Calculated properties

Task: estimate the r²SCAN result for LaAgAu4 (F-43m).
Answer: E_f -0.50 eV/atom

Q: What does r²SCAN give for La8RuPd2 (C2/m)?
A: The distance between the nearest lanthanum and ruthenium atoms is 2.78 angstrom and the distance between the nearest lanthanum and palladium atoms is 3.02 angstrom.

Q: What does r2SCAN+rVV10 give for TaOI2Br (C2/m)?
A: The electron effective mass m* is 4.90 m0.

Task: estimate the r²SCAN result for Fe6PdPt (Cmmm).
Answer: magnetisation μ_0M 2.07 T and DOS spin polarization at E_F -58 %

Q: What does r²SCAN give for Ba4PdRe2O12 (C2/m)?
A: The average Bader volume of Ba is 22.2 Å3, the average Bader volume of Pd is 15.1 Å3, the average Bader volume of Re is 8.6 Å3 and the average Bader volume of O is 12.8 Å3.

Task: estimate the r²SCAN result for ordered Zr0.5Ti0.5Co2 (F-43m).
Answer: compression modulus 170 GPa

Q: What does r²SCAN give for Ir-193 Mossbauer data on La6RhIr2Au (R3)?
A: The ⟨δ⟩ relative to Ir metal is 3.66 mm/s.

Q: What does r2SCAN+rVV10 give for CsCdRuCl6 (C2)?
A: The mean Ru spin moment together with the spin it induces in its surroundings is 1 μB.

Task: estimate the r²SCAN result for YWN2 (Pnma).
Answer: compression modulus 242 GPa

Q: What does r²SCAN give for Sr4Ta2O9 (P63/m)?
A: The effective mass of holes in the a–b plane is 5.6 m0 and the hole eff. mass (c direction) is 16 m0.

Q: What does r²SCAN give for Mg2TiGa (P4/mmm)?
A: The compression modulus is 70 GPa.

Q: What does HSE06 give for C8H8O2S2 (P-1)?
A: The calculated E_g is 1.88 eV.